crystal  system  functional  average nearest-neighbor distance [Å]  geometric thickness (center to center of the outermost atoms) [Å]  separation between a replacement atom and the closest atom in the rest of the thin film [Å]
CdSe  (10-10)-cut slab, approx. thickness 15 Å, S instead of the outermost Se  PBEsol  2.561  12.49  2.415